DFT results

When Ga7BP8 (Pm) is calculated with GFN1-xTB (tight binding), the shear modulus (Hill average) is 41.69 GPa, the Young's modulus (Hill average) is 105.5 GPa, the Poisson's ratio (Hill average) is 0.266, the Vickers hardness (empirical estimate) is 6.295 GPa, the longitudinal speed of sound in a polycrystal is 5.959 km/s and the transverse speed of sound in a polycrystal is 3.365 km/s.
We ran SevenNet-0 (machine-learned potential) on Bi₂O₂Se (I4/mmm, #139) and found that its shear modulus (Hill average) is 24.37 GPa, its Young's modulus (Hill average) is 66.06 GPa, its elastic constant C11 is 135.4 GPa, its elastic constant C12 is 71.67 GPa, its elastic constant C13 is 43.12 GPa and its elastic constant C33 is 110.7 GPa. When it is measured, the Young's modulus is 59.9 GPa.